Calculated properties

crystal & symmetry & method & crystal density [g/cm3] & mean nearest-neighbour distance [Å] & lattice parameter a [Å] & b lattice parameter [Å] & lattice parameter c [Å] & interaxial angle β in the conventional cell [degrees] \\
\hline
Ca2WO3F4 & Cc & DFT (PBEsol) & 4.463 & 2.013 & 11.51 & 8.519 & 7.156 & 124.7 \\